[PBEsol] CGe4Si5 [Imm2], (001) biaxial strain, ε = +0.5%: lowest optical phonon at the zone centre (negative if imaginary) = 65.87 cm⁻¹
[HSE06] ordered Si0.5Sn0.5 [P6_3mc]: calculated smallest direct gap = 0.762 eV
[PBE] ordered BeTe0.25Se1.75 [F-43m]: volume = 24.5 Å³ per atom
[PBE] WMoN2 [Pnnm], -1.6% biaxial strain in the (001) plane: density of states within about 0.2 eV of the Fermi level = 0.412 states/eV per atom, mean in-plane stress, positive in tension = -11.99 GPa
[AM05] BeCo2O3 [Imm2]: largest spin moment on one atom = 2.137 μB
[PBEsol] γ-lithium metaaluminate, (001) biaxial strain, ε = +0.5%: calculated band gap = 4.59 eV
[PBEsol] Rb2AgInBr6 [Fm-3m]: volume = 32.0 Å³ per atom
[HSEsol] Al2Ga4P3As3 [P1], -3% uniaxial strain along [010]: calculated smallest direct gap = 2.114 eV
[rev-vdW-DF2] FGa2P [R3m]: formation energy = -1.00 eV per atom
[PET-OMat-S (machine-learned potential)] AlB2-type NbB2 [P6/mmm], +1% uniaxial strain along [1-100]: energy relative to the unstrained cell = 1.359 meV/atom, uniaxial stress, positive in tension = 4.735 GPa
[PBEsol] PtGeO2 [R-3m]: density of states within about 0.2 eV of the Fermi level = 0.422 states/eV per atom, mean Fermi velocity = 4.353 10⁵ m/s, Drude plasma energy (mean over directions) = 4.545 eV, Drude plasma energy (in the basal plane) = 4.991 eV, Drude plasma energy (along c) = 3.488 eV, resistivity times mean free path, ρλ (mean over directions) = 12.65 10⁻¹⁶ Ω m²
[PBE] HfNbCN [P2/m] (remark: doubtful: it includes the strain energy of another functional's geometry): energy relative to the R3m order = 4.971 meV/atom
[SevenNet-0 (machine-learned potential)] NbVZn6 [P4/mmm], +3% biaxial strain in the (001) plane, other dimensions held: energy relative to the unstrained cell = 19.52 meV/atom, mean in-plane stress, positive in tension = 6.528 GPa
[PBE+D3(BJ)] GaAlO3 [R3m], -2% uniaxial strain along [1-100]: mean transverse strain = 1.025 %
[PBEsol] ordered RbTa0.5Nb0.5O3 [Fm-3m]: shear modulus (Hill average) = 126.7 GPa, Young's modulus (Hill average) = 312.1 GPa, elastic constant C11 = 412.0 GPa, elastic constant C12 = 84.83 GPa, elastic constant C44 = 106.7 GPa
[MACE-MPA-0 (machine-learned potential)] GdPtSn2 [P4/mmm]: bulk modulus = 82 GPa
[PBEsol] MgZnO2 [R-3m], +2% uniaxial strain along [0001]: lowest optical phonon at the zone centre (negative if imaginary) = 99.74 cm⁻¹, mean electronic relative permittivity = 4.140, long-wavelength refractive index (mean over directions) = 2.035, birefringence (extraordinary less ordinary index) = -0.026
[MACE-MPA-0 (machine-learned potential)] Na2Pt [P6_3/mmc], (10-10) biaxial strain, ε = +1.5%: energy relative to the unstrained cell = 0.762 meV/atom, mean in-plane stress, positive in tension = 0.388 GPa
[revPBE] HfO4Sn [P-4m2]: calculated smallest direct gap = 1.542 eV
[PBEsol] CoGa2Mn [I4/mmm], uniaxial strain ε = -2.25% along [001]: density of states within about 0.4 eV of the Fermi level = 0.692 states/eV per atom, largest spin moment on one atom = 2.508 μB, energy relative to the unstrained cell = 1.535 meV/atom, uniaxial stress, positive in tension = -1.445 GPa
[PET-MAD-S 1.6 (machine-learned potential)] Sc3CoC4 [Immm], +1% biaxial strain in the (001) plane: energy relative to the unstrained cell = 2.355 meV/atom, mean in-plane stress, positive in tension = 3.384 GPa
[PBE+D3(BJ)] GaAl2BN4 [Cm]: lowest optical phonon at the zone centre (negative if imaginary) = 117.8 cm⁻¹
[PBE] AlBi3O6 [R3], (0001) biaxial strain, ε = -1.5%: strain normal to the (0001) plane = 1.958 %
[PBEsol] C3GeSi4 [Cm], uniaxial strain ε = -4.5% along [100]: calculated band gap = 0.00 eV